{"formula": "BaNaBiS3", "sg": "P2_1/m, No. 11", "xc": "r²SCAN", "volume [Å³/atom]": 27.1}
{"formula": "TiPtGe", "sg": "P-43m", "xc": "PET-OMat-S (machine-learned potential)", "volume [Å³/atom]": 18.8}